DFT results

rhombohedral silver indium selenide (AgInSe₂) in R3̄m, No. 166, beryllium replacing indium (Be_In), site fraction 1/7
functional: DFT (r2SCAN)
cell length a: 3.959 Å
unit-cell parameter c: 19.99 Å
average bond length at the dopant site (6 nearest neighbors): 2.668 Å
volumetric strain based on volume per atom: -0.535 %

Ti6Ir7Al16 in Fm-3m, Zn substituting for Al (13-fold site), 1 in 16
functional: DFT (r2SCAN)
cell length a: 12.08 Å
average bond length at the dopant site (13 nearest neighbors): 2.847 Å
volumetric strain based on volume per atom: -0.040 %

trigonal InGa₃P₃Sb in P3m1, No. 156, magnesium replacing gallium (Mg_Ga) (next to 1 P and 3 Sb), site fraction 1/12
functional: DFT (r2SCAN)
cell length a: 4.023 Å
unit-cell parameter c: 13.56 Å
average bond length at the dopant site (4 nearest neighbors): 2.617 Å
volumetric strain based on volume per atom: 0.245 %

2H-tungsten ditelluride, ruthenium replacing tungsten (Ru_W), site fraction 1/8
functional: r2SCAN+rVV10
cell length a: 3.550 Å
unit-cell parameter c: 14.12 Å
average bond length at the dopant site (6 nearest neighbors): 2.675 Å
volumetric strain based on volume per atom: 0.297 %

orthorhombic iodine (I) in Cmcm, No. 63
functional: r2SCAN+D3(BJ)
cell length a: 7.234 Å
length of lattice vector b: 5.077 Å
unit-cell parameter c: 9.311 Å

monoclinic TiNbSi₄ in C2/m, No. 12, tungsten replacing niobium (W_Nb), 16.7% W-doped
functional: DFT (r2SCAN)
cell length a: 13.84 Å
length of lattice vector b: 3.518 Å
unit-cell parameter c: 7.155 Å
average bond length at the dopant site (10 nearest neighbors): 2.676 Å
volumetric strain based on volume per atom: -0.418 %

1T-silicon ditelluride in P3̄m1, No. 164
functional: r2SCAN+rVV10
cell length a: 3.782 Å
unit-cell parameter c: 6.761 Å

tetragonal ThCo₉Si₂ in I4₁/amd, No. 141, aluminum replacing cobalt (Al_Co) (10-fold site), site fraction 1/18
functional: DFT-PBEsol
cell length a: 9.629 Å
unit-cell parameter c: 6.214 Å
average bond length at the dopant site (10 nearest neighbors): 2.489 Å
volumetric strain based on volume per atom: 1.019 %

tetragonal RhHg₂ in P4/mmm, No. 123
functional: DFT (r2SCAN)
cell length a: 4.585 Å
unit-cell parameter c: 3.033 Å
experimental value: a = 4.551, c = 2.998 Å (PtHg2 type)

tetragonal V₆CrFe in P4/mmm, No. 123
functional: DFT (r2SCAN)
cell length a: 4.119 Å
unit-cell parameter c: 5.855 Å
ρ: 6.912 g/cm³
average nearest-neighbor distance: 2.524 Å
avg. distance from Fe to its 8 NNs: 2.521 Å

Cr2HfZrN4 in R3m, C substituting for N (site 4 of 8), 4.17% C
functional: DFT-PBEsol
cell length a: 3.116 Å
unit-cell parameter c: 57.19 Å
average bond length at the dopant site (6 nearest neighbors): 2.081 Å
volumetric strain based on volume per atom: -0.083 %

monoclinic Ni₃Fe in Cm, No. 8
functional: DFT (r2SCAN)
cell length a: 4.967 Å
length of lattice vector b: 16.20 Å
unit-cell parameter c: 2.499 Å

triclinic KCl₂ in P1̄, No. 2
functional: DFT-PBEsol
cell length a: 4.333 Å
length of lattice vector b: 4.426 Å
unit-cell parameter c: 10.04 Å
ρ: 1.946 g/cm³
average nearest-neighbor distance: 2.655 Å
avg. distance from K to its 7 NNs: 3.172 Å

trigonal In₃GaAl₄P₈ in P3m1, No. 156, silicon replacing gallium (Si_Ga), site fraction 1/4
functional: DFT (r2SCAN)
cell length a: 3.977 Å
unit-cell parameter c: 26.11 Å
average bond length at the dopant site (4 nearest neighbors): 2.322 Å
volumetric strain based on volume per atom: -0.156 %

tetragonal ScRu₂Ga₂ in P4/mbm, No. 127
functional: DFT (r2SCAN)
cell length a: 7.074 Å
unit-cell parameter c: 3.023 Å
ρ: 8.487 g/cm³
average nearest-neighbor distance: 2.582 Å
minimum interatomic distance: 2.534 Å

triclinic Nb₂W₂S₅Se₃ in P1, No. 1, antimony replacing selenium (Sb_Se) (site 3 of 3), site fraction 1/6
functional: r2SCAN+rVV10
cell length a: 3.315 Å
length of lattice vector b: 5.745 Å
unit-cell parameter c: 13.02 Å
average bond length at the dopant site (3 nearest neighbors): 2.773 Å
volumetric strain based on volume per atom: 1.018 %